Relaxed structures from a DFT study of these cases:
- a layer of atomic F on the Al/Rh-terminated RhAl(110) surface; 10.6 F atoms/nm²
- subsurface interstitial F under the Al/Rh-terminated RhAl(110) surface
- inward diffusion of F at the Al/Rh-terminated RhAl(110) surface
- outward diffusion of F at the Al/Rh-terminated RhAl(110) surface
- the transition state for diffusion of F into the Al/Rh-terminated RhAl(110) surface

They can include metastable forms, forms that only their symmetry keeps from distorting, and reference structures, such as a clean host or a free molecule. Many lattices were held, and may come from another functional. Learned potentials proposed many of the starting structures, and made any amorphous part.

A slab (36 Al, 8 F and 36 Rh atoms), relaxed in rev-vdW-DF2 with the first 24 atoms held:
80
Lattice="8.9631 0 0 -2.9877 8.4505 0 0 0 24.1" pbc="T T F"
Rh 4.482 0 5.5
Al 1.992 0.704 5.5
Rh -0.498 1.408 5.5
Al 5.975 2.113 5.5
Rh 3.486 2.817 5.5
Al 0.996 3.521 5.5
Rh -1.494 4.225 5.5
Al 4.979 4.929 5.5
Rh 2.49 5.634 5.5
Al 0 6.338 5.5
Rh -2.49 7.042 5.5
Al 3.984 7.746 5.5
Al 0 0 7.613
Rh 6.473 0.704 7.613
Al 3.984 1.408 7.613
Rh 1.494 2.113 7.613
Al -0.996 2.817 7.613
Rh 5.477 3.521 7.613
Al 2.988 4.225 7.613
Rh 0.498 4.929 7.613
Al -1.992 5.634 7.613
Rh 4.482 6.338 7.613
Al 1.992 7.042 7.613
Rh -0.498 7.746 7.613
Al 1.986 0.703 9.704
Rh 8.461 1.407 9.719
Al 5.972 2.112 9.707
Rh 3.485 2.817 9.715
Al 0.994 3.52 9.709
Rh -1.492 4.226 9.719
Al 4.978 4.93 9.708
Rh 2.489 5.632 9.719
Al -0.003 6.336 9.709
Rh 6.47 7.041 9.718
Al 3.98 7.744 9.708
Rh 1.489 8.449 9.719
Rh 6.458 0.698 11.8
Rh 1.483 2.107 11.795
Rh 5.474 3.518 11.792
Rh 0.5 4.928 11.805
Rh 4.474 6.337 11.8
Rh -0.518 7.744 11.793
Al 8.945 0.004 11.873
Al 3.964 1.41 11.858
Al 7.955 2.802 11.862
Al 2.984 4.21 11.866
Al 6.961 5.627 11.865
Al 1.977 7.039 11.862
Al 1.981 0.701 13.946
Rh 8.422 1.382 13.935
Al 5.955 2.099 13.931
Rh 3.464 2.813 13.913
Al 0.967 3.494 13.912
Rh 7.449 4.214 13.896
Al 4.961 4.924 13.925
Rh 2.495 5.632 13.928
Al -0.033 6.353 13.92
Rh 6.462 7.037 13.913
Al 3.961 7.758 13.94
Rh 1.452 8.435 13.886
Rh 0.423 4.871 15.845
Rh 6.181 0.666 15.911
Rh 1.365 2.103 15.866
Rh 5.364 3.455 15.86
Rh 4.482 6.355 15.877
Rh -0.628 7.723 15.91
Al 1.904 7.009 16.117
Al 6.979 5.527 16.152
Al 2.99 4.198 16.263
Al 8.763 0.23 16.354
F 2.283 5.589 17.415
Al 4.322 1.592 17.503
Al -0.513 3.167 17.481
F 7.802 1.461 17.563
F 3.001 2.908 17.648
F 6.907 4.191 17.62
F 5.792 7.407 17.591
F 3.259 0.234 17.791
F 5.255 1.889 18.865
F 0.25 3.386 18.95

A slab (36 Al, 8 F and 36 Rh atoms), relaxed in rev-vdW-DF2 with the first 24 atoms held:
80
Lattice="8.9631 0 0 -2.9877 8.4505 0 0 0 24.1" pbc="T T F"
Rh 4.482 0 5.5
Al 1.992 0.704 5.5
Rh -0.498 1.408 5.5
Al 5.975 2.113 5.5
Rh 3.486 2.817 5.5
Al 0.996 3.521 5.5
Rh -1.494 4.225 5.5
Al 4.979 4.929 5.5
Rh 2.49 5.634 5.5
Al 0 6.338 5.5
Rh -2.49 7.042 5.5
Al 3.984 7.746 5.5
Al 0 0 7.613
Rh 6.473 0.704 7.613
Al 3.984 1.408 7.613
Rh 1.494 2.113 7.613
Al -0.996 2.817 7.613
Rh 5.477 3.521 7.613
Al 2.988 4.225 7.613
Rh 0.498 4.929 7.613
Al -1.992 5.634 7.613
Rh 4.482 6.338 7.613
Al 1.992 7.042 7.613
Rh -0.498 7.746 7.613
Rh 4.484 0.001 9.722
Al 1.988 0.704 9.703
Rh 8.461 1.407 9.721
Al 5.977 2.112 9.708
Rh 3.486 2.816 9.716
Al 0.992 3.522 9.706
Rh -1.494 4.225 9.721
Al 4.98 4.932 9.703
Rh 2.489 5.634 9.721
Al -0.002 6.334 9.707
Rh 6.473 7.041 9.72
Al 3.985 7.746 9.71
Rh 6.478 0.707 11.815
Rh 1.481 2.108 11.787
Rh 5.486 3.531 11.794
Rh 0.485 4.925 11.81
Rh 4.491 6.337 11.804
Rh -0.512 7.74 11.793
Al 3.975 1.408 11.86
Al -0.997 2.82 11.876
Al 2.986 4.221 11.853
Al 6.968 5.634 11.88
Al 1.986 7.048 11.86
Al 5.973 8.444 11.873
Al 2.002 0.699 13.901
Al 5.94 2.119 13.885
Rh 3.472 2.827 13.877
Al 1.006 3.52 13.928
Al 4.973 4.921 13.946
Rh 2.499 5.643 13.868
Al 0 6.344 13.931
Al 3.977 7.735 13.916
Rh 1.461 8.432 13.907
Rh -0.486 1.41 13.958
Rh -1.492 4.234 13.992
Rh 6.466 7.031 13.974
Rh 6.337 0.74 15.832
Rh 1.576 2.089 15.841
Rh 5.385 3.397 15.863
Rh 0.702 5.009 15.862
Rh 4.348 6.312 15.885
Rh -0.515 7.758 15.874
Al -0.96 2.829 16.196
Al 8.788 0.048 16.292
Al -1.895 5.553 16.275
Al 1.985 7.117 16.307
Al 3.014 4.188 16.443
F -1.008 4.205 17.429
F 8.3 1.521 17.46
F 5.839 5.608 17.522
Al 4.643 1.274 17.641
F 2.924 1.471 17.614
F -2.101 7.904 17.557
F 1.612 7.887 17.972
F 3.05 4.222 18.135
F 5.453 1.957 18.93

A slab (36 Al, 8 F and 36 Rh atoms), relaxed in rev-vdW-DF2 with the first 24 atoms held:
80
Lattice="8.9631 0 0 -2.9877 8.4505 0 0 0 24.1" pbc="T T F"
Rh 4.482 0 5.5
Al 1.992 0.704 5.5
Rh -0.498 1.408 5.5
Al 5.975 2.113 5.5
Rh 3.486 2.817 5.5
Al 0.996 3.521 5.5
Rh -1.494 4.225 5.5
Al 4.979 4.929 5.5
Rh 2.49 5.634 5.5
Al 0 6.338 5.5
Rh -2.49 7.042 5.5
Al 3.984 7.746 5.5
Al 0 0 7.613
Rh 6.473 0.704 7.613
Al 3.984 1.408 7.613
Rh 1.494 2.113 7.613
Al -0.996 2.817 7.613
Rh 5.477 3.521 7.613
Al 2.988 4.225 7.613
Rh 0.498 4.929 7.613
Al -1.992 5.634 7.613
Rh 4.482 6.338 7.613
Al 1.992 7.042 7.613
Rh -0.498 7.746 7.613
Rh 4.482 0 9.723
Al 1.995 0.704 9.706
Rh -0.499 1.409 9.717
Al 5.974 2.113 9.708
Rh 3.49 2.818 9.72
Al 1 3.522 9.703
Rh 7.467 4.224 9.721
Al 4.978 4.93 9.71
Rh 2.492 5.636 9.718
Al 0.002 6.341 9.705
Rh -2.49 7.041 9.72
Al 3.983 7.745 9.703
Al 0.001 0.007 11.85
Rh 6.463 0.695 11.801
Rh 1.507 2.118 11.79
Rh 5.472 3.52 11.813
Rh 0.513 4.939 11.789
Rh 4.474 6.341 11.802
Rh -0.485 7.749 11.808
Al 3.982 1.408 11.877
Al -0.987 2.816 11.858
Al 2.989 4.234 11.87
Al -1.984 5.628 11.861
Al 1.998 7.043 11.881
Al 1.982 0.702 13.926
Rh -0.484 1.401 13.878
Al 6.009 2.098 13.885
Al 0.975 3.528 13.905
Rh -1.457 4.241 13.903
Al 4.978 4.945 13.904
Al 0.015 6.334 13.928
Rh 6.461 7.04 13.866
Rh 4.492 0.001 13.998
Rh 3.458 2.819 13.955
Rh 2.506 5.647 13.967
Al 4.002 7.766 13.957
Rh 1.381 2.112 15.837
Rh 5.576 3.471 15.79
Rh 6.635 0.847 15.906
Rh 0.548 4.928 15.867
Rh 4.61 6.376 15.886
Rh -0.655 7.682 15.85
Al 3.912 1.408 16.182
Al 6.99 5.564 16.223
Al 3.064 4.148 16.31
Al 2.09 7.227 16.289
Al 5.943 8.441 16.512
F 4.539 0.241 17.444
F 3.305 2.604 17.456
F 1.48 6.168 17.55
F 0.074 2.942 17.623
Al 7.305 2.98 17.596
F 3.784 5.101 17.599
F 7.215 4.82 17.911
F 0.263 0.042 18.18
F 6.541 2.234 18.881

A slab (36 Al, 8 F and 36 Rh atoms), relaxed in rev-vdW-DF2 with the first 24 atoms held:
80
Lattice="8.9631 0 0 -2.9877 8.4505 0 0 0 24.1" pbc="T T F"
Rh 4.482 0 5.5
Al 1.992 0.704 5.5
Rh -0.498 1.408 5.5
Al 5.975 2.113 5.5
Rh 3.486 2.817 5.5
Al 0.996 3.521 5.5
Rh -1.494 4.225 5.5
Al 4.979 4.929 5.5
Rh 2.49 5.634 5.5
Al 0 6.338 5.5
Rh -2.49 7.042 5.5
Al 3.984 7.746 5.5
Al 0 0 7.613
Rh 6.473 0.704 7.613
Al 3.984 1.408 7.613
Rh 1.494 2.113 7.613
Al -0.996 2.817 7.613
Rh 5.477 3.521 7.613
Al 2.988 4.225 7.613
Rh 0.498 4.929 7.613
Al -1.992 5.634 7.613
Rh 4.482 6.338 7.613
Al 1.992 7.042 7.613
Rh -0.498 7.746 7.613
Al 1.989 0.701 9.705
Rh 8.464 1.409 9.72
Al 5.974 2.113 9.704
Rh 3.486 2.815 9.716
Al 0.994 3.521 9.703
Rh 7.466 4.224 9.723
Al 4.978 4.927 9.708
Rh 2.492 5.635 9.716
Al -0.003 6.337 9.707
Rh 6.469 7.041 9.723
Al 3.983 7.747 9.708
Rh 1.492 8.45 9.719
Rh 6.469 0.71 11.801
Rh 1.489 2.11 11.79
Rh 5.469 3.512 11.802
Rh 0.499 4.926 11.793
Rh 4.47 6.334 11.804
Rh -0.507 7.743 11.803
Al 8.954 0.008 11.868
Al 3.978 1.398 11.86
Al 7.961 2.814 11.874
Al 2.979 4.216 11.857
Al 6.966 5.623 11.865
Al 1.977 7.048 11.86
Al 1.994 0.714 13.927
Rh -0.489 1.395 13.94
Rh 3.474 2.803 13.892
Al 0.964 3.49 13.918
Rh 7.44 4.235 13.922
Al 4.977 4.909 13.899
Rh 2.454 5.622 13.915
Al -0.002 6.326 13.915
Rh 6.467 7.041 13.913
Al 3.973 7.762 13.885
Rh 1.486 8.448 13.929
Al 5.988 2.119 13.962
Rh 4.398 6.334 15.794
Rh -0.567 7.708 15.847
Rh 6.378 0.669 15.887
Rh 1.526 2.113 15.886
Rh 5.311 3.46 15.907
Rh 0.404 4.87 15.859
Al 2.959 4.24 16.156
Al 8.953 0.021 16.256
Al 6.915 5.621 16.25
Al 1.947 6.966 16.291
Al 4.016 1.32 16.597
F 6.124 6.935 17.43
F 2.281 5.452 17.494
F -0.084 3.234 17.564
F 6.7 4.423 17.648
F 1.215 8.046 17.615
F 8.126 0.848 17.682
Al 7.269 2.566 17.665
F 3.024 2.011 17.856
F 6.426 2.256 19.078

A slab (36 Al, 8 F and 36 Rh atoms), relaxed in rev-vdW-DF2 with the first 24 atoms held:
80
Lattice="8.9631 0 0 -2.9877 8.4505 0 0 0 24.1" pbc="T T F"
Rh 4.482 0 5.5
Al 1.992 0.704 5.5
Rh -0.498 1.408 5.5
Al 5.975 2.113 5.5
Rh 3.486 2.817 5.5
Al 0.996 3.521 5.5
Rh -1.494 4.225 5.5
Al 4.979 4.929 5.5
Rh 2.49 5.634 5.5
Al 0 6.338 5.5
Rh -2.49 7.042 5.5
Al 3.984 7.746 5.5
Al 0 0 7.613
Rh 6.473 0.704 7.613
Al 3.984 1.408 7.613
Rh 1.494 2.113 7.613
Al -0.996 2.817 7.613
Rh 5.477 3.521 7.613
Al 2.988 4.225 7.613
Rh 0.498 4.929 7.613
Al -1.992 5.634 7.613
Rh 4.482 6.338 7.613
Al 1.992 7.042 7.613
Rh -0.498 7.746 7.613
Al 1.984 0.703 9.707
Rh 8.462 1.408 9.722
Al 5.979 2.112 9.707
Rh 3.484 2.816 9.709
Al 0.989 3.523 9.708
Rh -1.492 4.226 9.719
Al 4.98 4.933 9.708
Rh 2.489 5.633 9.718
Al -0.005 6.33 9.71
Rh 6.467 7.041 9.727
Al 3.984 7.745 9.714
Rh 1.493 8.448 9.713
Rh 6.471 0.705 11.804
Al 3.979 1.4 11.832
Rh 1.485 2.116 11.791
Rh 5.485 3.524 11.781
Al 2.982 4.215 11.847
Rh 0.49 4.923 11.81
Rh 4.475 6.333 11.817
Rh -0.52 7.735 11.793
Al 8.944 0.005 11.884
Al 7.964 2.817 11.887
Al 6.963 5.624 11.885
Al 1.978 7.047 11.85
Al 1.988 0.716 13.867
Rh 8.451 1.4 13.949
Al 5.961 2.132 13.914
Rh 3.488 2.811 13.859
Rh 2.465 5.615 13.869
Al -0.017 6.331 13.933
Al 3.954 7.739 13.944
Rh 1.477 8.446 13.879
Al 0.957 3.492 13.999
Rh 7.45 4.254 13.956
Al 4.965 4.901 13.958
Rh 6.422 7.025 13.97
Rh -0.562 7.809 15.795
Rh 6.305 0.738 15.866
Rh 1.477 2.008 15.905
Rh 5.387 3.402 15.934
Rh 0.647 5.007 15.927
Rh 4.254 6.259 15.908
Al 2.982 4.099 16.044
Al 6.875 5.634 16.216
Al 1.931 7.129 16.215
Al 8.824 0.009 16.291
F 7.004 2.996 17.418
F 6.013 6.889 17.394
F -0.943 5.26 17.507
Al -0.259 2.67 17.596
Al 4.523 1.195 17.661
F 2.836 1.605 17.704
F 8.356 0.865 17.868
F 1.338 7.81 17.863
F 0.435 3.225 19.005
F 5.25 1.68 19.081

A slab (36 Al, 8 F and 36 Rh atoms), relaxed in rev-vdW-DF2 with the first 24 atoms held:
80
Lattice="8.9631 0 0 -2.9877 8.4505 0 0 0 24.1" pbc="T T F"
Rh 4.482 0 5.5
Al 1.992 0.704 5.5
Rh -0.498 1.408 5.5
Al 5.975 2.113 5.5
Rh 3.486 2.817 5.5
Al 0.996 3.521 5.5
Rh -1.494 4.225 5.5
Al 4.979 4.929 5.5
Rh 2.49 5.634 5.5
Al 0 6.338 5.5
Rh -2.49 7.042 5.5
Al 3.984 7.746 5.5
Al 0 0 7.613
Rh 6.473 0.704 7.613
Al 3.984 1.408 7.613
Rh 1.494 2.113 7.613
Al -0.996 2.817 7.613
Rh 5.477 3.521 7.613
Al 2.988 4.225 7.613
Rh 0.498 4.929 7.613
Al -1.992 5.634 7.613
Rh 4.482 6.338 7.613
Al 1.992 7.042 7.613
Rh -0.498 7.746 7.613
Al 1.986 0.704 9.705
Rh 8.461 1.407 9.717
Al 5.972 2.112 9.707
Rh 3.485 2.817 9.716
Al 0.994 3.52 9.709
Rh -1.492 4.225 9.72
Al 4.977 4.93 9.707
Rh 2.487 5.634 9.717
Al -0.003 6.334 9.712
Rh 6.472 7.041 9.717
Al 3.981 7.745 9.708
Rh 1.49 8.449 9.719
Rh 6.463 0.703 11.803
Rh 1.485 2.109 11.791
Rh 5.474 3.519 11.791
Rh 0.501 4.924 11.811
Rh 4.47 6.336 11.794
Rh -0.516 7.743 11.797
Al 8.947 0.003 11.868
Al 3.967 1.399 11.857
Al 7.961 2.803 11.864
Al 2.979 4.221 11.861
Al 6.959 5.621 11.863
Al 1.976 7.049 11.864
Rh 8.462 1.388 13.932
Al 5.955 2.117 13.927
Rh 3.464 2.811 13.873
Rh 7.437 4.203 13.908
Al 4.962 4.912 13.939
Rh 2.494 5.646 13.928
Al -0.026 6.346 13.9
Rh 6.439 7.026 13.89
Al 3.963 7.755 13.929
Rh 1.455 8.436 13.919
Al 1.982 0.699 13.951
Al 0.968 3.476 13.954
Rh 0.417 4.902 15.847
Rh 6.286 0.709 15.863
Rh 1.505 2.084 15.928
Rh 5.24 3.396 15.912
Rh 4.497 6.364 15.881
Rh -0.713 7.634 15.866
Al 2.947 4.257 16.14
Al 6.924 5.425 16.153
Al 1.911 7.075 16.227
Al 8.824 0.234 16.361
F 2.318 5.601 17.409
Al 4.375 1.418 17.506
F 7.885 1.514 17.538
Al -0.445 3.212 17.49
F 6.9 4.142 17.614
F 5.718 7.448 17.622
F 1.073 8.007 17.634
F 2.717 1.828 17.832
F 5.302 1.755 18.862
F 0.272 3.482 18.971

A slab (36 Al, 8 F and 36 Rh atoms), relaxed in rev-vdW-DF2 with the first 24 atoms held:
80
Lattice="8.9631 0 0 -2.9877 8.4505 0 0 0 24.1" pbc="T T F"
Rh 4.482 0 5.5
Al 1.992 0.704 5.5
Rh -0.498 1.408 5.5
Al 5.975 2.113 5.5
Rh 3.486 2.817 5.5
Al 0.996 3.521 5.5
Rh -1.494 4.225 5.5
Al 4.979 4.929 5.5
Rh 2.49 5.634 5.5
Al 0 6.338 5.5
Rh -2.49 7.042 5.5
Al 3.984 7.746 5.5
Al 0 0 7.613
Rh 6.473 0.704 7.613
Al 3.984 1.408 7.613
Rh 1.494 2.113 7.613
Al -0.996 2.817 7.613
Rh 5.477 3.521 7.613
Al 2.988 4.225 7.613
Rh 0.498 4.929 7.613
Al -1.992 5.634 7.613
Rh 4.482 6.338 7.613
Al 1.992 7.042 7.613
Rh -0.498 7.746 7.613
Al 1.983 0.704 9.707
Rh 8.463 1.408 9.724
Al 5.979 2.112 9.705
Rh 3.483 2.817 9.708
Al 0.989 3.522 9.71
Rh -1.491 4.226 9.719
Al 4.982 4.933 9.708
Rh 2.489 5.631 9.72
Al -0.005 6.332 9.708
Rh 6.467 7.041 9.727
Al 3.984 7.745 9.712
Rh 1.493 8.449 9.712
Rh 6.468 0.702 11.8
Al 3.975 1.413 11.826
Rh 1.483 2.116 11.801
Rh 5.485 3.522 11.783
Al 2.987 4.207 11.848
Rh 0.489 4.926 11.81
Rh 4.48 6.335 11.82
Al 1.979 7.04 11.844
Rh -0.52 7.738 11.79
Al 8.943 0.005 11.886
Al 7.96 2.815 11.886
Al 6.966 5.628 11.883
Rh 4.459 0.002 13.848
Al 1.993 0.712 13.877
Al 5.965 2.107 13.922
Rh 3.49 2.816 13.89
Rh -1.497 4.256 13.946
Al 4.969 4.909 13.94
Rh 2.471 5.612 13.863
Rh 8.415 1.389 13.952
Al 0.963 3.513 13.973
Al -0.023 6.34 13.952
Rh 6.444 7.037 13.977
Al 3.959 7.742 13.953
Rh -0.547 7.85 15.845
Rh 6.224 0.694 15.92
Rh 1.36 2.03 15.865
Rh 5.504 3.451 15.882
Rh 0.674 4.993 15.933
Rh 4.267 6.228 15.903
Al 1.937 7.093 16.035
Al 3.013 4.03 16.151
Al 6.95 5.677 16.232
Al 5.811 8.44 16.288
F 6.033 6.876 17.4
F 6.947 3.042 17.504
F -0.904 5.24 17.537
Al 4.408 1.396 17.619
Al -0.339 2.596 17.609
F 3.329 2.896 17.64
F 3.124 0.239 17.827
F 8.196 0.807 17.846
F 5.279 1.455 19.043
F 0.447 3.074 18.997

A slab (36 Al, 8 F and 36 Rh atoms), relaxed in rev-vdW-DF2 with the first 24 atoms held:
80
Lattice="8.9631 0 0 -2.9877 8.4505 0 0 0 24.1" pbc="T T F"
Rh 4.482 0 5.5
Al 1.992 0.704 5.5
Rh -0.498 1.408 5.5
Al 5.975 2.113 5.5
Rh 3.486 2.817 5.5
Al 0.996 3.521 5.5
Rh -1.494 4.225 5.5
Al 4.979 4.929 5.5
Rh 2.49 5.634 5.5
Al 0 6.338 5.5
Rh -2.49 7.042 5.5
Al 3.984 7.746 5.5
Al 0 0 7.613
Rh 6.473 0.704 7.613
Al 3.984 1.408 7.613
Rh 1.494 2.113 7.613
Al -0.996 2.817 7.613
Rh 5.477 3.521 7.613
Al 2.988 4.225 7.613
Rh 0.498 4.929 7.613
Al -1.992 5.634 7.613
Rh 4.482 6.338 7.613
Al 1.992 7.042 7.613
Rh -0.498 7.746 7.613
Rh 4.48 -0.001 9.713
Al 1.985 0.703 9.706
Rh -0.498 1.407 9.719
Al 5.977 2.114 9.706
Rh 3.48 2.816 9.711
Al 0.99 3.522 9.713
Rh -1.492 4.227 9.721
Al 4.979 4.934 9.709
Rh 2.486 5.632 9.721
Al -0.003 6.331 9.714
Rh -2.49 7.042 9.721
Al 3.986 7.743 9.71
Rh 6.472 0.703 11.794
Al 3.973 1.416 11.836
Rh 1.481 2.108 11.803
Rh 5.48 3.526 11.783
Al 2.986 4.21 11.848
Rh 0.494 4.921 11.822
Rh 4.484 6.34 11.805
Al 1.983 7.045 11.845
Rh -0.517 7.743 11.795
Al 7.963 2.808 11.866
Al 6.961 5.634 11.881
Al 5.961 8.449 11.885
Rh 4.454 0.001 13.857
Al 1.998 0.703 13.929
Rh 8.441 1.39 13.944
Al 5.96 2.108 13.912
Rh 3.488 2.823 13.881
Rh 7.456 4.223 13.914
Rh 2.5 5.63 13.863
Al -0.029 6.351 13.922
Al 0.976 3.464 13.983
Al 4.968 4.927 13.965
Rh 6.429 7.034 13.961
Al 3.96 7.765 13.967
Rh 6.226 0.702 15.884
Rh 1.524 2.021 15.93
Rh 5.417 3.454 15.863
Rh 0.573 4.939 15.882
Rh 4.329 6.318 15.933
Rh -0.576 7.731 15.893
Al 1.883 7.065 16.023
Al 2.98 4.184 16.178
Al -1.932 5.531 16.152
Al 8.745 0.221 16.33
Al -0.309 3.179 17.483
F 7.881 1.52 17.553
F 7.1 4.23 17.614
F 5.727 7.397 17.566
F 2.448 1.294 18.015
F 5.069 2.036 17.971
F 3.19 3.909 18.046
Al 3.582 2.335 18.767
F 0.403 3.331 18.995
F 3.635 2.354 20.416

A slab (36 Al, 8 F and 36 Rh atoms), relaxed in rev-vdW-DF2 with the first 24 atoms held:
80
Lattice="8.9631 0 0 -2.9877 8.4505 0 0 0 24.1" pbc="T T F"
Rh 4.482 0 5.5
Al 1.992 0.704 5.5
Rh -0.498 1.408 5.5
Al 5.975 2.113 5.5
Rh 3.486 2.817 5.5
Al 0.996 3.521 5.5
Rh -1.494 4.225 5.5
Al 4.979 4.929 5.5
Rh 2.49 5.634 5.5
Al 0 6.338 5.5
Rh -2.49 7.042 5.5
Al 3.984 7.746 5.5
Al 0 0 7.613
Rh 6.473 0.704 7.613
Al 3.984 1.408 7.613
Rh 1.494 2.113 7.613
Al -0.996 2.817 7.613
Rh 5.477 3.521 7.613
Al 2.988 4.225 7.613
Rh 0.498 4.929 7.613
Al -1.992 5.634 7.613
Rh 4.482 6.338 7.613
Al 1.992 7.042 7.613
Rh -0.498 7.746 7.613
Rh 4.484 0.003 9.711
Al 1.991 0.707 9.707
Rh -0.498 1.41 9.717
Al 5.977 2.11 9.727
Rh 3.49 2.817 9.716
Al 1 3.521 9.71
Rh -1.494 4.225 9.719
Al 4.98 4.927 9.729
Rh 2.492 5.634 9.712
Al 0 6.333 9.701
Rh 6.467 7.038 9.711
Al 3.98 7.754 9.725
Rh 6.471 0.709 11.85
Rh 1.525 2.122 11.795
Al 7.959 2.815 11.843
Rh 5.481 3.516 11.821
Rh 0.502 4.929 11.798
Rh 4.473 6.343 11.807
Al 1.998 7.039 11.831
Rh -0.51 7.731 11.769
Al 5.965 8.449 11.835
Al 3.993 1.421 11.853
Al 2.999 4.221 11.858
Al 6.956 5.625 11.87
Rh -0.374 1.457 13.802
Al 2.014 0.678 13.902
Rh 7.454 4.201 13.9
Rh 2.489 5.642 13.892
Al -0.03 6.316 13.899
Rh 6.419 7.038 13.892
Rh 1.468 8.434 13.867
Rh 3.526 2.826 13.951
Al 0.997 3.553 13.955
Al 4.957 4.956 13.965
Al 3.98 7.795 14.051
Al 5.977 2.042 14.164
F 7.03 0.882 15.37
Rh 1.569 2.079 15.904
Rh 5.442 3.619 15.95
Rh 0.515 4.943 15.924
Rh -0.59 7.729 15.874
Al -1.944 5.66 16.032
Rh 4.245 6.307 15.972
Al 1.856 7.147 16.089
Rh 4.158 1.312 16.224
Al 2.967 4.156 16.276
Al 0.514 0.105 17.338
Al -0.344 2.963 17.377
F 5.535 7.132 17.734
F 8.098 1.238 17.76
F 7.044 3.605 17.783
F 2.987 3.935 18.143
Al 2.286 2.211 18.282
F 3.84 1.565 18.644
F 1.448 0.591 18.827
F 0.725 3.027 18.912

A slab (36 Al, 8 F and 36 Rh atoms), relaxed in rev-vdW-DF2 with the first 24 atoms held:
80
Lattice="8.9631 0 0 -2.9877 8.4505 0 0 0 24.1" pbc="T T F"
Rh 4.482 0 5.5
Al 1.992 0.704 5.5
Rh -0.498 1.408 5.5
Al 5.975 2.113 5.5
Rh 3.486 2.817 5.5
Al 0.996 3.521 5.5
Rh -1.494 4.225 5.5
Al 4.979 4.929 5.5
Rh 2.49 5.634 5.5
Al 0 6.338 5.5
Rh -2.49 7.042 5.5
Al 3.984 7.746 5.5
Al 0 0 7.613
Rh 6.473 0.704 7.613
Al 3.984 1.408 7.613
Rh 1.494 2.113 7.613
Al -0.996 2.817 7.613
Rh 5.477 3.521 7.613
Al 2.988 4.225 7.613
Rh 0.498 4.929 7.613
Al -1.992 5.634 7.613
Rh 4.482 6.338 7.613
Al 1.992 7.042 7.613
Rh -0.498 7.746 7.613
Rh 4.473 0.001 9.723
Al 1.982 0.689 9.723
Rh 8.463 1.408 9.717
Al 5.968 2.115 9.703
Rh 3.463 2.806 9.697
Al 0.997 3.519 9.701
Rh 7.464 4.225 9.74
Al 4.976 4.928 9.707
Rh 2.52 5.651 9.693
Al 0 6.338 9.719
Rh 6.472 7.035 9.726
Al 3.986 7.753 9.711
Rh 6.463 0.721 11.798
Rh 1.486 2.099 11.804
Rh 5.45 3.518 11.788
Al 2.979 4.208 11.845
Rh 0.545 4.907 11.755
Rh 4.484 6.341 11.815
Al 3.954 1.409 11.854
Al -1.002 2.836 11.885
Al 6.974 5.598 11.924
Al 1.969 7.052 11.852
Rh -0.529 7.705 11.853
Al 5.968 8.442 11.862
F -1.469 5.078 13.801
Rh 4.457 0.019 13.901
Rh 8.45 1.437 13.896
Al 5.972 2.178 13.902
Rh 3.455 2.824 13.935
Al 0.968 3.536 13.941
Al 4.876 4.972 13.891
Rh 2.425 5.645 13.88
Al 3.916 7.772 13.927
Al 2.009 0.698 13.967
Rh 6.32 7.192 14.032
Al -0.042 6.315 14.051
Rh -1.067 3.19 15.805
Rh 5.455 3.634 15.818
Rh 6.403 0.798 15.863
Rh 1.398 2.087 15.875
Rh 4.256 6.28 15.898
Rh 0.74 4.972 16.042
Rh -0.595 7.722 15.968
Al 1.938 7.223 16.132
Al 3.03 4.074 16.302
Al 5.851 8.409 16.435
Al -1.842 5.537 16.842
Al 4.635 1.813 17.413
F 6.001 6.847 17.607
F 3.723 0.429 17.906
F 8.115 0.822 17.891
F 3.37 3.068 17.895
Al 7.632 2.72 18.2
F 7.122 4.588 18.405
F 5.922 2.166 18.677
F -0.293 2.777 19.509

A slab (36 Al, 8 F and 36 Rh atoms), relaxed in rev-vdW-DF2 with the first 24 atoms held:
80
Lattice="8.9631 0 0 -2.9877 8.4505 0 0 0 24.1" pbc="T T F"
Rh 4.482 0 5.5
Al 1.992 0.704 5.5
Rh -0.498 1.408 5.5
Al 5.975 2.113 5.5
Rh 3.486 2.817 5.5
Al 0.996 3.521 5.5
Rh -1.494 4.225 5.5
Al 4.979 4.929 5.5
Rh 2.49 5.634 5.5
Al 0 6.338 5.5
Rh -2.49 7.042 5.5
Al 3.984 7.746 5.5
Al 0 0 7.613
Rh 6.473 0.704 7.613
Al 3.984 1.408 7.613
Rh 1.494 2.113 7.613
Al -0.996 2.817 7.613
Rh 5.477 3.521 7.613
Al 2.988 4.225 7.613
Rh 0.498 4.929 7.613
Al -1.992 5.634 7.613
Rh 4.482 6.338 7.613
Al 1.992 7.042 7.613
Rh -0.498 7.746 7.613
Rh 4.504 0.009 9.685
Al 1.982 0.702 9.714
Rh 8.449 1.404 9.725
Al 5.97 2.112 9.723
Rh 3.502 2.822 9.688
Al 0.979 3.538 9.7
Rh 7.451 4.221 9.735
Al 4.978 4.932 9.726
Rh 2.491 5.631 9.711
Al -0.001 6.308 9.696
Rh 6.454 7.039 9.741
Al 3.975 7.743 9.717
Rh 1.482 2.224 11.693
Rh -0.41 7.648 11.681
Rh 6.438 0.697 11.826
Al 3.925 1.385 11.841
Rh 5.44 3.514 11.815
Al 2.949 4.239 11.836
Rh 0.444 4.906 11.841
Al 1.982 7.001 11.824
Al 7.934 2.783 11.914
Al 6.928 5.638 11.942
Rh 4.458 6.331 11.85
Al 5.858 8.444 11.862
F 1.164 0.341 13.218
Rh 3.38 2.815 13.858
Rh 2.392 5.603 13.906
Rh 1.456 8.363 13.863
Al 5.834 2.105 13.971
Al 0.874 3.439 13.99
Rh 7.359 4.184 13.963
Al 4.841 4.858 14.041
Al -0.124 6.325 13.975
Al 3.91 7.709 14.03
Rh 8.187 1.472 14.131
Rh 6.244 6.805 14.183
Al 2.301 0.74 14.558
Rh 6.088 0.684 15.948
Rh 5.119 3.315 15.989
Rh 0.401 4.888 15.956
Rh 1.214 2.131 16.096
Al 2.805 4.14 16.105
Rh 4.103 6.249 16.061
Rh -0.907 7.419 16.105
Al 6.755 5.287 16.215
Al 1.718 7.068 16.21
Al 8.629 0.153 16.502
Al 4.249 1.309 17.665
F 7.661 1.458 17.676
Al -0.571 3.133 17.662
F 6.792 4.085 17.697
F 5.333 7.347 17.712
F 0.895 7.919 17.743
F 2.608 1.832 17.899
F 5.131 1.665 19.041
F 0.055 3.42 19.181
